We ran PBEsol on SnPbSi4C3Ge3 (Cm) (remark: doubtful: the cell and its end members may not have kept one structure) and found that its excess enthalpy over a mechanical mixture of Cm Sn₂Si₄C₃Ge₃ and Cm Pb₂Si₄C₃Ge₃ is 45.11 meV per atom.